DFT results

rev-vdW-DF2 run on trigonal Pt3SSe5 (P3m1, #156), -1.5% uniaxial strain along [11-20], other dimensions held finished: density of states within about 0.2 eV of the Fermi level = 0.169 states/eV per atom, energy relative to the unstrained cell = 2.577 meV/atom, uniaxial stress, positive in tension = -2.652 GPa